Calculations on a Ga atom (neighbours O at 1.81, 1.88 and 1.93 Å; H at 1.53 Å; nearest metal Zn at 2.77 Å; 1.53 Å from the defect) at an O vacancy holding two H (charge 0; as two H on metals; the missing O was bonded to 2 In and 1 Zn; nearest metals In at 2.0 Å, In at 2.1 Å, Zn at 2.2 Å, Ga at 2.9 Å and Zn at 3.3 Å) in InGaZnO₄ (amorphous, quench rate = 3 K/ps) with r2SCAN ΔSCF (remark: not checked against measurements; a learned potential made the glass) yield a core-level Ga 2p binding-energy shift (relative to its element's mean in the defect-free film) of -0.03 eV.